Calculated properties

Formula & Space group & Theory & ΔH$_{f}$ [eV/atom] \\
\hline
Pt$_{3}$Al$_{2}$ & P$\bar{3}$m1 & DFT-r2SCAN & -0.9 \\
BaMgRu$_{2}$O$_{8}$ & P$\bar{3}$ & DFT-r2SCAN & -1.7 \\